CsVN2 [Fd-3m] by DFT (r2SCAN) -> unit cell dimension a 8.317 Å, crystallographic density D_x 4.892 g/cm^3, mean distance to the closest neighbouring atom 2.213 Å
CsY2TlSe4 [P-6m2] by DFT (r2SCAN) -> unit cell dimension a 4.202 Å, c lattice constant 16.11 Å, crystallographic density D_x 5.599 g/cm^3, mean distance to the closest neighbouring atom 3.031 Å, shortest bond length from Tl to its first coordination sphere 3.338 Å, longest center-to-vertex distance in the Tl coordination polyhedron 3.338 Å